Simulation summary

GaAs, boron incorporated on the arsenic sublattice, trigonal C_3v center, charge q = 0 by HSE06 at r2SCAN's lattice -> average distance between the defect B and its 3 neighbouring Ga atoms in a supercell of 64 lattice sites sampled at a single k-point 2.090 Å